Simulation summary

According to SevenNet-0 (machine-learned potential), Mg3CoSi2O8 (No. 26) has a bulk modulus K of 113 GPa. At the DFT-PBE level, Cd4SeS2Te (Pm) shows a bulk modulus K of 46 GPa. According to PET-MAD-S 1.6 (machine-learned potential), TaWMoSi6 (Fmm2) has a bulk modulus K of 179 GPa. According to MACE-MPA-0 (machine-learned potential), Ta4Nb2C2N (No. 1) has a bulk modulus K of 272 GPa. According to GFN1-xTB (tight binding), AlGaPAs (Pm) has a bulk modulus K of 64 GPa. At the DFT-PBE level, Ti2GaAl (No. 47) shows a bulk modulus K of 117 GPa. According to DFT (LDA), SrPbNb2O6 (No. 225) has a bulk modulus K of 211 GPa. At the DFT-PBEsol level, Zn2SeTe (No. 156) shows a bulk modulus K of 56 GPa.